Simulation summary

We ran PET-OMAD-S (machine-learned potential) on Pd8TeSe in #5 (remark: doubtful: the cell and its end members may not have kept one structure) and found that its formation energy referenced to the Fdd2 phases of Pd4Te and Pd4Se is -11.44 meV/atom.